First-principles data

crystal; symmetry; case; method; surface energy γ [J/m²]
RbVO2(SeO4)·3H2O(100) slab; No. 4; H termination above O and O; r²SCAN; 0.33
Nd2(C2O4)3·6H2O(1-10) slab; No. 2; H termination above a half layer of O2H2, H, H, a half layer of O, H, a half layer of O, NdOH (out of NdO2H2), O and CO2; r2SCAN+rVV10; 0.41
TaSiAs(100) slab; No. 129; a half layer of TaSiAs termination above TaSiAs; r²SCAN; 2.08
Gd2Cu2In(100) slab; No. 127; Gd termination above Cu; r²SCAN; 1.33
Mn3Ta2S8(010) slab; No. 55; S termination above Mn and S; r²SCAN; 0.31
C16H12MnN2O4(010) slab; No. 2; a half layer of H termination above a half layer of H and C; r2SCAN+rVV10; 0.13
BiCrO4F(20-1) slab; No. 12; O termination above Bi; r²SCAN; 0.23
Y2ScN3; Immm; (103) surface, ending in Y2ScN3 over Y2ScN3; r²SCAN; 1.12
Sb2O(SO4)2; P41212; (001) surface, ending in O over SbO; r²SCAN; 0.15
dihafnium silicide(100) slab; No. 140; Hf termination above Si; r²SCAN; 2.78
ordered Ga0.5Al0.5N(11-20) slab; No. 156; GaAlN2 termination above GaAlN2; r²SCAN; 2.21
SmCoO3; Pnma; (121) surface, ending in 4 O over O; r2SCAN+U; 1.70